First-principles data

Within r2SCAN+rVV10, the etch step (*Ge)GeF3 + F(g) → *Ge• + GeF4(g) (F• breaking the last Ge-Ge back bond; once the site has reacted with 2 HF) on dimer-reconstructed Ge(100)-(2×1) surface with each dimer atom capped by one H (in-plane supercell area: 1.28 nm2) (remark: its electronic state is in doubt) is found to have a germanium-fluorine distance in the transition-state geometry, for the bond that forms of 1.71 angstrom, a Ge···Ge separation in the transition state, a bond that is broken of 3.04 angstrom and a lower bound on the barrier's imaginary frequency along the reaction coordinate at the transition state of 32 cm-1.

Within r2SCAN+rVV10, the etch step (*Ge)(*Si)GeF2 + HF(g) + H2O(g) → (*Si)GeF3 + *GeH + H2O(g) (HF breaking the Ge-Ge back bond, with H2O as the proton's relay; once the site has reacted with 1 HF) on dimerized Si0.5Ge0.5(100)-(2×1) with all dimer atoms singly capped by hydrogen (at the Ge initially bonded to F at 1.75 and 1.77 Å, Si at 2.39 Å and Ge at 2.42 Å, breaking its 2.42 Å bond, 1.22 nm² cell) (remark: one random arrangement of the alloy) is found to have a Ge-F distance at the transition state (a bond that the reaction forms) of 1.76 Å, a O-H distance at the transition state (a bond that the reaction forms) of 0.97 Å, a Ge-H distance at the transition state (a bond that the reaction forms) of 1.94 Å, a scissile F–H bond length in the transition structure of 2.66 angstrom, a scissile O–H bond length in the transition structure of 1.17 angstrom and a TS bond distance of the Ge–Ge bond cleaved in the reaction of 3.28 angstrom.